{"compound": "tetragonal CaCoNiP2", "space_group": "I-4m2, tetragonal", "system": "on the lattice of CaCoNiAs2", "method": "PBEsol", "calculated energy gap [eV]": 0.00}
{"compound": "orthorhombic ScAlN2", "space_group": "Pmn21, orthorhombic", "system": "Pm order with 50% unlike pairs", "method": "r2SCAN", "remark": "doubtful: it includes the strain energy of another functional's geometry", "relative energy vs. P3m1 ordering [meV/atom]": -58.06}
{"compound": "Na3HfF8", "space_group": "Cmcm", "system": "-4.5% biaxial strain in the (010) plane, other dimensions held", "method": "PET-OMAD-S (machine-learned potential)", "elastic strain energy [meV/atom]": 16.43, "average in-plane stress (tensile positive) [GPa]": -4.110}
{"compound": "orthorhombic TaNbO5", "space_group": "Pmn21, orthorhombic", "system": "-3% biaxial strain in the (001) plane", "method": "LDA", "unit-cell parameter a [Å]": 3.697, "unit cell dimension b [Å]": 3.752, "unit-cell edge length c [Å]": 13.24, "D_calc [g/cm^3]": 6.402, "mean nearest-neighbor separation [Å]": 1.889, "minimum distance from Nb to its nearest neighbors [Å]": 1.840}
{"compound": "YBi2O4Cl", "space_group": "P4/mmm", "system": "+0.75% biaxial strain in the (110) plane", "method": "r2SCAN", "calculated lowest direct bandgap [eV]": 2.078}
{"compound": "trigonal InGa3Se4", "space_group": "P3m1, trigonal", "system": "-2% biaxial strain in the (0001) plane", "method": "revPBE+D3(BJ)", "calculated lowest direct bandgap [eV]": 1.103}
{"compound": "orthorhombic Na2HgGeO4", "space_group": "Pmm2, orthorhombic", "method": "PBE", "mean atomic volume [A^3/atom]": 12.5}
{"compound": "tetragonal ZnMnO3", "space_group": "I4/mcm, tetragonal", "method": "PBEsol", "D_calc [g/cm^3]": 5.930, "mean nearest-neighbor separation [Å]": 1.903, "unit-cell parameter a [Å]": 5.176, "unit-cell edge length c [Å]": 7.036, "mean bond length between the Zn site and its 12 nearest neighbours [Å]": 2.579}
{"compound": "layered hexagonal AlN", "system": "+1.5% biaxial strain in the (10-10) plane", "method": "rev-vdW-DF2", "calculated energy gap [eV]": 3.41, "observed": "unstrained AlN (adamantine, P63mc): band gap = 6.2 eV (300 K)"}
{"compound": "Sr2AsH", "space_group": "P4/mmm", "system": "-3% biaxial strain in the (001) plane", "method": "LDA", "remark": "doubtful", "density of states within about 0.2 eV of the Fermi energy [states/eV per atom]": 0.024}
{"compound": "BaMnSb2", "space_group": "I-4m2", "system": "at 8 GPa", "method": "r2SCAN", "total magnetic moment per atom [μB/atom]": 0.00}
{"compound": "trigonal Zn4Se3Te", "space_group": "P3m1, trigonal", "method": "PBEsol", "E_f [eV/atom]": -0.57}
{"compound": "monoclinic InGaNAs", "space_group": "Pm, monoclinic", "system": "+0.5% biaxial strain in the (001) plane", "method": "PBE", "density of states within about 0.4 eV of the Fermi energy [states/eV per atom]": 0.113, "elastic strain energy [meV/atom]": 0.410, "average in-plane stress (tensile positive) [GPa]": 0.742}
{"compound": "tetragonal YPb2TaO6", "space_group": "P4/mmm, tetragonal", "method": "SevenNet-0 (machine-learned potential)", "E_f [eV/atom]": -2.22}
{"compound": "tetragonal NaBa4Bi3O", "space_group": "I4/mcm, tetragonal", "method": "PBEsol", "m_e* [m₀]": 0.43}
{"compound": "defect chalcopyrite CdGa2Te4", "system": "-1% biaxial strain in the (100) plane", "method": "HSE06@PBE", "calculated lowest direct bandgap [eV]": 1.854}